Compound & Symmetry & Case & Functional & Result & measured \\
\hline
SrPb$_{3}$Te$_{4}$ & Cmmm & - & HSE & calculated minimum direct energy gap 1.469 eV & - \\
In3Ga2AlP6 & C222 & - & HSE & calculated minimum direct energy gap 2.017 eV & - \\
wurtzite BeO & - & +4.5% shear strain between [1-100] and [11-20] & PBE0-1/3 & calculated minimum direct energy gap 11.12 eV & unstrained BeO (P63mc): band gap = 10.4 eV \\
BiInF$_{6}$ & R-3 & - & GGA-PBEsol & calculated minimum direct energy gap 4.502 eV & - \\
InNbF6 & Fm-3m & - & r²SCAN & calculated minimum direct energy gap 2.967 eV & - \\
Pb$_{3}$Ge$_{2}$Se$_{2}$Te$_{3}$ & R3m & - & BLYP & calculated minimum direct energy gap 0.894 eV & - \\
Rb$_{2}$MgGeTe$_{4}$ & I-42m & - & HSE & calculated minimum direct energy gap 1.745 eV & - \\
Ga$_{2}$AlSb$_{3}$ & I-4m2 & - & GGA-PBEsol & calculated minimum direct energy gap 0.395 eV & - \\
Cu4Zn2Si2Se5S3 & P1 & - & evGW0@PBEsol & calculated minimum direct energy gap 1.808 eV & - \\
BaBi$_{2}$O$_{4}$ & R-3m & - & HSE & calculated minimum direct energy gap 3.073 eV & - \\
Ga$_{2}$Si$_{4}$O$_{11}$ & P-1 & - & HSE06+D3(BJ) & calculated minimum direct energy gap 5.636 eV; G$_{H}$ 32.98 GPa; E$_{VRH}$ 84.88 GPa; ν$_{VRH}$ 0.287 & - \\
BeZnTe2 & R3m & +2.4% biaxial strain in the (0001) plane & PBEsol+D3(BJ) & calculated minimum direct energy gap 1.941 eV & - \\
ordered CdS$_{0.25}$Te$_{0.75}$ & P3m1 & - & HSE & calculated minimum direct energy gap 1.110 eV & - \\
InGa$_{2}$N$_{3}$ & Imm2 & - & HSE & calculated minimum direct energy gap 1.895 eV & - \\
Zn$_{6}$S$_{5}$Te & Cm & - & HISS & calculated minimum direct energy gap 2.272 eV & - \\
CaIn2SnO6 & R3 & - & HSE & calculated minimum direct energy gap 3.420 eV & - \\